Q: What does r2SCAN + spin-orbit coupling give for YRu2Si2 [I4/mmm] (remark: not checked against measurements)?
A: The A<sub>FS</sub> (sum of spin-up and spin-down) is 22.8 Å⁻², the Fermi velocity averaged over the Fermi surface is 5.95 ×10⁵ m/s and the density of states at the Fermi level is 0.416 states/(eV atom).

Q: What does LAK give for Mg2Cu3Si [P63/mmc] (remark: not checked against measurements)?
A: The A<sub>FS</sub> (sum of spin-up and spin-down) is 20.9 Å⁻², the Fermi velocity averaged over the Fermi surface is 8.80 ×10⁵ m/s and the density of states at the Fermi level is 0.211 states/(eV atom).

Task: estimate the r2SCAN result for LuNiC2 [Amm2] (remark: not checked against measurements; the lattice has imaginary phonons at 295 K in one or more functionals).
Answer: A<sub>FS</sub> (sum of spin-up and spin-down) 14.5 Å⁻², Fermi velocity averaged over the Fermi surface 4.95 ×10⁵ m/s and density of states at the Fermi level 0.221 states/(eV atom)

Q: What does RPBE give for B2 PdBe [Pm-3m] (remark: not checked against measurements; the lattice has imaginary phonons at 295 K in one or more functionals)?
A: The A<sub>FS</sub> (sum of spin-up and spin-down) is 38.0 Å⁻², the Fermi velocity averaged over the Fermi surface is 8.05 ×10⁵ m/s and the density of states at the Fermi level is 0.541 states/(eV atom).

Task: estimate the r2SCAN result for L12 ZrRh<sub>3</sub> (remark: not checked against measurements).
Answer: A<sub>FS</sub> (sum of spin-up and spin-down) 41.6 Å⁻², Fermi velocity averaged over the Fermi surface 5.68 ×10⁵ m/s and density of states at the Fermi level 0.814 states/(eV atom)

Q: What does r2SCAN + spin-orbit coupling give for ThCr2Si2-type YIr<sub>2</sub>Si<sub>2</sub> (remark: not checked against measurements)?
A: The A<sub>FS</sub> (sum of spin-up and spin-down) is 17.8 Å⁻², the Fermi velocity averaged over the Fermi surface is 6.65 ×10⁵ m/s and the density of states at the Fermi level is 0.381 states/(eV atom).

Q: What does TASK give for CaNi<sub>2</sub>Si [P6<sub>3</sub>/mmc] (remark: not checked against measurements)?
A: The A<sub>FS</sub> (sum of spin-up and spin-down) is 30.9 Å⁻², the Fermi velocity averaged over the Fermi surface is 6.79 ×10⁵ m/s and the density of states at the Fermi level is 0.504 states/(eV atom).

Task: estimate the RPBE result for rock-salt TaC [Fm-3m] (remark: not checked against measurements).
Answer: A<sub>FS</sub> (sum of spin-up and spin-down) 43.0 Å⁻², Fermi velocity averaged over the Fermi surface 9.55 ×10⁵ m/s and density of states at the Fermi level 0.321 states/(eV atom)